Relaxed structures from a DFT study of interstitial O in Al2SbAs (P-4m2)

They can include metastable forms and reference structures, such as a clean host or a free molecule. Learned potentials proposed many of the starting structures, and made any amorphous part.

A periodic cell (Al24As12OSb12, charge +2), relaxed in DD-RSH-CAM with forces of up to 0.34 eV/Å left:
49
Lattice="-4.1789 -8.3578 -5.9181 4.1789 -8.3578 5.9181 -8.3578 4.1789 5.9181" pbc="T T T"
As -6.209 -6.26 -3.101
As -2.099 -6.329 -2.931
As -2.183 -10.465 -2.825
Al -6.072 -8.318 -1.76
Al -6.222 -4.261 -1.644
Al -2.074 -4.194 -1.609
Al -2.164 -12.566 -1.478
Al -2.126 -8.362 -1.501
Sb -8.409 -7.668 -0.626
Sb 0.005 -12.505 0.01
Sb -8.325 -4.704 -0.049
Sb -4.171 -4.204 -0.011
Sb -4.23 -8.356 0.092
Sb -0.044 -8.358 0.094
Sb -0.032 -4.214 0.06
O -8.341 -8.325 1.364
Al 0.071 -14.632 1.512
Al -4.163 -2.096 1.542
Al -4.173 -6.24 1.633
Al -0.002 -2.092 1.592
Al -4.207 -10.459 1.66
Al -0.029 -10.465 1.654
Al -0.029 -6.279 1.685
Al -8.37 -2.2 1.687
Al -8.339 -6.684 2.145
As -6.244 -2.16 2.942
As -2.102 -2.1 2.943
As -2.126 -10.477 3.01
As -2.128 -6.244 3.035
As 2.06 -6.246 3.039
As -6.245 -10.455 3.06
As -6.166 -6.242 3.136
Al -6.558 0.003 4.139
Al -6.279 -12.629 4.288
Al -2.091 -8.376 4.332
Al 2.117 -8.379 4.316
Al -6.216 -8.386 4.422
Al -2.146 -4.138 4.372
Al -6.285 -4.126 4.463
Sb 0.017 -8.375 5.886
Sb -8.326 4.146 5.905
Sb -4.138 -8.437 5.984
Sb -0.078 -4.158 5.982
Sb -4.192 -3.866 6.016
Al -4.251 -6.167 7.44
Al -0.004 -6.296 7.452
Al -4.182 -1.732 7.734
As -2.145 -6.269 8.744
As -6.266 -6.282 8.876

A periodic cell (Al24As12OSb12, charge +1, net moment 1 μB), relaxed in DD-RSH-CAM with forces of up to 0.24 eV/Å left:
49
Lattice="-4.1789 -8.3578 -5.9181 4.1789 -8.3578 5.9181 -8.3578 4.1789 5.9181" pbc="T T T"
As -6.241 -6.266 -3.03
As -2.139 -10.473 -2.862
As -2.091 -6.299 -2.939
Al -6.066 -8.398 -1.767
Al -6.283 -4.242 -1.572
Al -2.077 -4.189 -1.606
Al -2.155 -12.549 -1.49
Al -2.108 -8.358 -1.54
Sb -8.383 -7.832 -0.684
Sb 0.001 -12.516 0.022
Sb -12.52 -4.196 0.011
Sb -4.171 -4.209 -0.009
Sb -0.007 -4.223 0.032
Sb -4.203 -8.37 0.073
Sb -0.035 -8.365 0.077
Sb -8.344 -4.474 0.088
O -8.336 -8.37 1.364
Al 0.039 -14.623 1.562
Al -4.184 -6.255 1.631
Al -8.392 -2.196 1.586
Al -4.176 -2.114 1.562
Al 0.035 -2.112 1.576
Al -4.208 -10.458 1.671
Al -0.032 -10.463 1.658
Al -0.024 -6.28 1.669
Al -8.339 -6.635 1.93
As -6.289 -2.181 2.896
As -2.066 -2.154 2.903
As -2.124 -10.479 3.025
As 2.09 -10.442 2.97
As -2.122 -6.261 3.025
As 2.053 -6.252 3.05
As -6.243 -10.46 3.085
As -6.204 -6.259 3.09
Al -6.514 -0.055 4.121
Al 2.097 -8.374 4.345
Al -6.241 -12.607 4.364
Al -6.216 -8.365 4.419
Al -2.111 -8.373 4.351
Al -2.132 -4.157 4.371
Al -6.288 -4.14 4.416
Sb -0.003 -8.375 5.918
Sb -4.151 -8.348 6.011
Sb -0.064 -4.166 5.991
Sb -4.197 -3.847 5.995
Al -0.016 -6.293 7.493
Al -4.231 -6.109 7.464
Al -4.179 -1.75 7.75
As -2.14 -6.254 8.806

A periodic cell (Al24As12OSb12), relaxed in DD-RSH-CAM with forces of up to 0.22 eV/Å left:
49
Lattice="-4.1789 -8.3578 -5.9181 4.1789 -8.3578 5.9181 -8.3578 4.1789 5.9181" pbc="T T T"
Al -4.043 -6.743 -3.896
O -3.713 -8.345 -3.165
As -6.285 -6.275 -2.919
Al -2.374 -8.34 -1.878
Al -2.032 -12.705 -1.59
Al -6.269 -4.187 -1.566
Al -2.055 -4.007 -1.558
Al -6.269 -8.362 -1.538
Sb -0.187 -8.357 -0.156
Sb -4.138 -12.542 -0.028
Sb -8.377 -4.176 0.039
Sb -4.163 -4.173 0.015
Sb 0.025 -3.807 0.042
Sb -4.169 -8.338 0.058
Al -0.034 -10.535 1.485
Al -0.035 -6.18 1.475
Al -4.119 -10.452 1.561
Al -8.304 -6.303 1.605
Al -4.158 -6.26 1.623
Al -4.156 -2.082 1.601
Al -8.296 -2.036 1.585
Al 0.142 -1.585 2.003
As -6.222 -10.46 2.879
As -2.051 -10.482 2.947
As -2.044 -6.246 2.933
As -6.241 -6.276 2.986
As -6.239 -2.068 2.976
As -2.089 -2.073 2.983
As -10.265 -6.448 3.062
As -10.26 -1.877 3.05
Al 1.97 -8.366 4.108
Al -6.163 -12.549 4.193
Al -6.252 -8.414 4.294
Al -2.035 -8.356 4.266
Al -6.327 -4.174 4.333
Al -2.063 -4.171 4.306
Al -6.279 0.043 4.316
Sb -4.131 -8.362 5.849
Sb -8.313 -8.733 5.942
Sb 0.041 -8.376 5.885
Sb -4.182 -4.181 5.867
Sb -4.197 0.001 5.917
Al -4.147 -6.272 7.439
Al 0.055 -6.278 7.462
Al -4.16 -2.106 7.461
As -6.29 -6.272 8.732
As -6.305 -2.105 8.733
As -2.043 -6.291 8.795
Sb -4.214 -4.162 11.496

A periodic cell (Al24As12OSb12, charge -1, net moment 1 μB), relaxed in DD-RSH-CAM with forces of up to 0.40 eV/Å left:
49
Lattice="-4.1789 -8.3578 -5.9181 4.1789 -8.3578 5.9181 -8.3578 4.1789 5.9181" pbc="T T T"
Al -4.039 -6.744 -4.002
O -3.723 -8.349 -3.2
As -6.271 -6.278 -2.939
Al -2.378 -8.34 -1.902
Al -1.998 -12.679 -1.57
Al -6.265 -8.362 -1.558
Al -6.267 -4.188 -1.588
Al -2.019 -4.031 -1.552
Sb -0.198 -8.356 -0.138
Sb -4.137 -12.538 -0.029
Sb -4.165 -8.34 0.049
Sb -8.369 -4.178 0.03
Sb -4.159 -4.176 0.001
Sb 0.039 -12.824 0.092
Sb 0.019 -3.887 0.104
Al -0.023 -10.504 1.463
Al -0.019 -6.21 1.457
Al -4.134 -10.448 1.57
Al -8.304 -6.303 1.609
Al -4.156 -6.259 1.619
Al -4.15 -2.086 1.598
Al -8.296 -2.043 1.593
Al 0.146 -1.593 1.908
As -2.051 -10.47 2.936
As -6.229 -10.449 2.906
As -2.039 -6.252 2.926
As -10.278 -6.443 3.044
As -6.235 -6.27 2.989
As -6.23 -2.073 2.977
As -2.076 -2.075 2.968
As -10.277 -1.886 3.028
Al 2.008 -8.365 4.129
Al -6.194 -12.552 4.214
Al -6.289 -8.393 4.328
Al -2.043 -8.355 4.267
Al -6.34 -4.172 4.347
Al -2.06 -4.17 4.296
Al -6.311 0.026 4.345
Sb -4.136 -8.36 5.856
Sb 0.041 -8.374 5.881
Sb -4.178 -4.18 5.872
Sb -4.192 -0.004 5.91
Al -4.154 -6.272 7.458
Al 0.049 -6.278 7.469
Al -4.165 -2.103 7.479
As -6.293 -6.272 8.753
As -2.046 -6.301 8.812
As -6.304 -2.099 8.761
Sb -4.212 -4.168 11.526

A periodic cell (Al24As12OSb12, charge -2), relaxed in DD-RSH-CAM with forces of up to 0.27 eV/Å left:
49
Lattice="-4.1789 -8.3578 -5.9181 4.1789 -8.3578 5.9181 -8.3578 4.1789 5.9181" pbc="T T T"
Al -4.169 -6.69 -4.071
O -4.159 -8.366 -2.969
As -6.345 -6.196 -2.959
Al -5.821 -8.37 -1.861
Al -2.509 -8.358 -1.864
Al -2.008 -12.585 -1.573
Al -6.276 -4.161 -1.569
Al -1.993 -4.115 -1.535
Sb -8.138 -8.367 -0.159
Sb -0.235 -8.346 -0.115
Sb -4.162 -12.514 -0.018
Sb -8.375 -4.185 0.035
Sb -4.16 -4.197 0.003
Sb -0.011 -12.744 0.14
Sb 0.037 -3.965 0.137
Sb -4.169 -8.347 0.188
Al -0.022 -10.459 1.458
Al -8.316 -6.365 1.541
Al -0.015 -6.24 1.464
Al -8.341 -2.071 1.616
Al -4.219 -2.104 1.6
Al -4.169 -10.478 1.659
Al -4.181 -6.229 1.69
Al 0.02 -1.667 1.848
As 2.037 -10.457 2.91
As -2.154 -2.177 2.95
As -2.049 -10.455 2.965
As -6.281 -10.438 2.957
As -10.347 -6.362 2.958
As -6.285 -6.26 3.007
As -2.046 -6.266 2.965
As -6.275 -2.075 3.004
As -10.381 -1.979 2.989
Al 2.06 -8.346 4.202
Al -6.233 -12.548 4.257
Al -2.079 -8.358 4.311
Al -2.11 -4.202 4.341
Al -6.351 -8.364 4.377
Al -6.381 -4.172 4.38
Al -6.251 0.005 4.43
Sb -4.182 -8.357 5.904
Sb 0.029 -8.367 5.905
Sb -4.223 -4.173 5.922
Al -4.181 -2.017 7.448
Al -4.2 -6.267 7.515
Al -0.028 -6.257 7.485
As -6.297 -2.072 8.802
As -2.093 -6.308 8.865
Sb -4.189 -4.177 11.647

A periodic cell (Al24As12OSb12), relaxed in DD-RSH-CAM with forces of up to 0.26 eV/Å left:
49
Lattice="-4.1789 -8.3578 -5.9181 4.1789 -8.3578 5.9181 -8.3578 4.1789 5.9181" pbc="T T T"
Al -4.046 -6.752 -4.01
O -3.736 -8.353 -3.228
As -6.258 -6.273 -2.938
Al -2.416 -8.347 -1.968
Al -6.229 -8.359 -1.572
Al -6.262 -4.195 -1.575
Al -2.022 -12.683 -1.548
Al -2.015 -4.03 -1.546
Sb -0.131 -8.351 -0.077
Sb -4.161 -12.541 -0.009
Sb -8.334 -8.363 -0.014
Sb -8.374 -4.179 0.017
Sb -4.15 -4.17 0.005
Sb 0.039 -12.833 0.089
Sb -4.115 -8.339 0.072
Sb 0.053 -3.873 0.082
Al -0.062 -10.556 1.499
Al -0.047 -6.152 1.495
Al -4.144 -10.458 1.589
Al -8.293 -6.299 1.584
Al -4.142 -6.242 1.624
Al -4.134 -2.08 1.595
Al -8.28 -2.045 1.565
Al 0.143 -1.6 1.911
As -6.25 -10.446 2.902
As -2.071 -10.476 2.96
As -10.249 -6.445 3.05
As -6.238 -6.286 2.968
As -2.053 -6.242 2.953
As -6.224 -2.064 2.958
As -2.066 -2.079 2.977
As -10.243 -1.896 3.031
Al 1.986 -8.369 4.131
Al -6.199 -12.552 4.208
Al -6.289 -8.397 4.323
Al -2.047 -8.356 4.281
Al -6.334 -4.172 4.273
Al -2.085 -4.162 4.314
Al -6.273 0.031 4.327
Sb -4.146 -8.353 5.852
Sb 0.035 -8.371 5.887
Sb -4.217 -4.179 5.886
Al -4.168 -6.278 7.459
Al 0.048 -6.284 7.48
Al -4.183 -2.095 7.478
As -6.307 -6.271 8.749
As -2.054 -6.296 8.807
As -6.316 -2.095 8.767
Sb -4.224 -4.176 11.51

A periodic cell (Al24As12OSb12, charge +1, atomic moments summing to 0.5 μB), relaxed in r2SCAN+rVV10 with forces of up to 0.17 eV/Å left:
49
Lattice="-4.1789 -8.3578 -5.9181 4.1789 -8.3578 5.9181 -8.3578 4.1789 5.9181" pbc="T T T"
O -4.154 -8.377 -4.539
Al -4.157 -6.631 -3.981
As -6.317 -6.294 -2.86
As -2.055 -10.457 -2.832
As -2.022 -6.262 -2.825
Al -2.071 -12.605 -1.557
Al -6.328 -8.368 -1.488
Al -2.039 -8.365 -1.494
Al -6.297 -4.179 -1.537
Al -2.11 -4.141 -1.505
Sb -4.179 -8.331 0.027
Sb 0.007 -12.823 0.088
Sb 0.026 -8.348 0.089
Sb -8.397 -4.192 0.074
Sb -4.218 -4.185 0.071
Sb -0.025 -3.85 0.076
Al -0.056 -6.109 1.545
Al -0.035 -10.545 1.59
Al -4.139 -10.445 1.554
Al -8.363 -2.073 1.63
Al -8.384 -6.283 1.667
Al -4.213 -6.279 1.658
Al -4.203 -2.103 1.668
Al 0.001 -1.768 1.843
As -6.239 -10.444 2.881
As -2.094 -10.479 2.98
As -6.304 -6.301 3.028
As -2.092 -6.262 2.972
As -6.302 -2.083 3.025
As -2.132 -2.071 3.054
Al 1.854 -8.409 4.12
Al -6.077 -12.578 4.151
Al -6.278 -8.423 4.346
Al -2.068 -8.369 4.312
Al -2.081 -4.193 4.346
Al -6.288 -4.195 4.354
Al -6.312 0.022 4.369
Sb -8.386 -12.006 5.229
Sb -4.163 -8.386 5.904
Sb 0.007 -8.405 5.948
Sb -4.178 -4.199 5.918
Sb 0.015 -4.204 5.93
Sb -4.238 0.012 5.981
Al -4.178 -6.295 7.481
Al 0.038 -6.296 7.496
Al -4.194 -2.111 7.485
As -6.29 -6.357 8.818
As -2.066 -6.332 8.819
As -6.318 -2.071 8.8
